DFT results

amorphous As0.26S0.74; r2SCAN+rVV10 (remark: a learned potential made the glass; this method failed its lab check; its conductivities tend to be low); diffuson thermal conductivity (Allen-Feldman) at room temperature 0.174 W/(m K); thermal diffusivity D at room temperature 0.125 mm²/s
amorphous In55Ga45 oxide; r2SCAN+rVV10 (remark: a learned potential made the glass; this method failed its lab check; its conductivities tend to be low); diffuson thermal conductivity (Allen-Feldman) at room temperature 0.824 W/(m K); thermal diffusivity D at room temperature 0.321 mm²/s
amorphous Si0.77Al0.13La0.1O1.885; r2SCAN+rVV10 (remark: a learned potential made the glass; the cells have voids; this method failed its lab check; its conductivities tend to be low); diffuson thermal conductivity (Allen-Feldman) at room temperature 0.816 W/(m K); thermal diffusivity D at room temperature 0.454 mm²/s
amorphous HfAlOxNy (Hf:Al = 85:15, O:N = 78:22); r2SCAN+rVV10 (remark: a learned potential made the glass; this method failed its lab check; its conductivities tend to be low); diffuson thermal conductivity (Allen-Feldman) at room temperature 0.815 W/(m K); thermal diffusivity D at room temperature 0.326 mm²/s
amorphous Zn0.49Zr0.28Ga0.16Sn0.07O1.43; r2SCAN+rVV10 (remark: a learned potential made the glass; this method failed its lab check; its conductivities tend to be low); diffuson thermal conductivity (Allen-Feldman) at room temperature 0.900 W/(m K); thermal diffusivity D at room temperature 0.340 mm²/s
amorphous Al0.92Sc0.08O1.5; r2SCAN+rVV10 (remark: a learned potential made the glass; this method failed its lab check; its conductivities tend to be low); diffuson thermal conductivity (Allen-Feldman) at room temperature 1.51 W/(m K); thermal diffusivity D at room temperature 0.610 mm²/s
amorphous Hf0.42La0.31Al0.15Zr0.12O1.77; r2SCAN+rVV10 (remark: a learned potential made the glass; this method failed its lab check; its conductivities tend to be low); diffuson thermal conductivity (Allen-Feldman) at room temperature 0.780 W/(m K); thermal diffusivity D at room temperature 0.331 mm²/s
amorphous Al0.32Hf0.31Si0.26Sc0.11O1.785; r2SCAN+rVV10 (remark: a learned potential made the glass; this method failed its lab check; its conductivities tend to be low); diffuson thermal conductivity (Allen-Feldman) at room temperature 0.810 W/(m K); thermal diffusivity D at room temperature 0.354 mm²/s
amorphous Ti50Bi45Ge5 oxide; r2SCAN+rVV10 (remark: a learned potential made the glass; this method failed its lab check; its conductivities tend to be low); diffuson thermal conductivity (Allen-Feldman) at room temperature 0.735 W/(m K); thermal diffusivity D at room temperature 0.315 mm²/s
amorphous Al85W15 oxide; r2SCAN+rVV10 (remark: a learned potential made the glass; this method failed its lab check; its conductivities tend to be low); diffuson thermal conductivity (Allen-Feldman) at room temperature 1.08 W/(m K); thermal diffusivity D at room temperature 0.463 mm²/s
amorphous Hf0.63Ti0.27Ta0.1O2.05; r2SCAN+rVV10 (remark: a learned potential made the glass; this method failed its lab check; its conductivities tend to be low); diffuson thermal conductivity (Allen-Feldman) at room temperature 0.850 W/(m K); thermal diffusivity D at room temperature 0.333 mm²/s
amorphous Hf0.74Al0.19Si0.07O1.905; r2SCAN+rVV10 (remark: a learned potential made the glass; this method failed its lab check; its conductivities tend to be low); diffuson thermal conductivity (Allen-Feldman) at room temperature 0.825 W/(m K); thermal diffusivity D at room temperature 0.325 mm²/s
amorphous Ge0.43Te0.17Se0.4; r2SCAN+rVV10 (remark: a learned potential made the glass; this method failed its lab check; its conductivities tend to be low); diffuson thermal conductivity (Allen-Feldman) at room temperature 0.162 W/(m K); thermal diffusivity D at room temperature 0.119 mm²/s
amorphous Al0.25Y0.15O0.6; r2SCAN+rVV10 (remark: a learned potential made the glass; this method failed its lab check; its conductivities tend to be low); diffuson thermal conductivity (Allen-Feldman) at room temperature 1.01 W/(m K); thermal diffusivity D at room temperature 0.430 mm²/s
amorphous In70Mg20Sn10 oxide; r2SCAN+rVV10 (remark: a learned potential made the glass; this method failed its lab check; its conductivities tend to be low); diffuson thermal conductivity (Allen-Feldman) at room temperature 0.761 W/(m K); thermal diffusivity D at room temperature 0.307 mm²/s
amorphous Al0.62Hf0.24Mg0.14O1.55; r2SCAN+rVV10 (remark: a learned potential made the glass; this method failed its lab check; its conductivities tend to be low); diffuson thermal conductivity (Allen-Feldman) at room temperature 1.07 W/(m K); thermal diffusivity D at room temperature 0.427 mm²/s
amorphous Ge0.33Te0.29Se0.07S0.31; r2SCAN+rVV10 (remark: a learned potential made the glass; this method failed its lab check; its conductivities tend to be low); diffuson thermal conductivity (Allen-Feldman) at room temperature 0.146 W/(m K); thermal diffusivity D at room temperature 0.116 mm²/s
amorphous Ge0.17S0.83; r2SCAN+rVV10 (remark: a learned potential made the glass; this method failed its lab check; its conductivities tend to be low); diffuson thermal conductivity (Allen-Feldman) at room temperature 0.162 W/(m K); thermal diffusivity D at room temperature 0.123 mm²/s
amorphous Si0.56Y0.31B0.13O1.78; r2SCAN+rVV10 (remark: a learned potential made the glass; this method failed its lab check; its conductivities tend to be low); diffuson thermal conductivity (Allen-Feldman) at room temperature 0.742 W/(m K); thermal diffusivity D at room temperature 0.374 mm²/s
amorphous Si0.62Ge0.24B0.14O1.93; r2SCAN+rVV10 (remark: a learned potential made the glass; this method failed its lab check; its conductivities tend to be low); diffuson thermal conductivity (Allen-Feldman) at room temperature 0.705 W/(m K); thermal diffusivity D at room temperature 0.419 mm²/s
amorphous O0.6667Hf0.3333; r2SCAN+rVV10 (remark: a learned potential made the glass; this method failed its lab check; its conductivities tend to be low); diffuson thermal conductivity (Allen-Feldman) at room temperature 0.862 W/(m K); thermal diffusivity D at room temperature 0.335 mm²/s
amorphous Si30.5La3.4O66.1; r2SCAN+rVV10 (remark: a learned potential made the glass; the cells have voids; this method failed its lab check; its conductivities tend to be low); diffuson thermal conductivity (Allen-Feldman) at room temperature 0.850 W/(m K); thermal diffusivity D at room temperature 0.496 mm²/s
amorphous Si0.58C0.19O0.07H0.16 (2.292 g/cm3); r2SCAN+rVV10 (remark: a learned potential made the glass; this method failed its lab check; its conductivities tend to be low); diffuson thermal conductivity (Allen-Feldman) at room temperature 0.664 W/(m K); thermal diffusivity D at room temperature 0.367 mm²/s
amorphous Si0.59Al0.31Ca0.1O1.745; r2SCAN+rVV10 (remark: a learned potential made the glass; this method failed its lab check; its conductivities tend to be low); diffuson thermal conductivity (Allen-Feldman) at room temperature 0.878 W/(m K); thermal diffusivity D at room temperature 0.481 mm²/s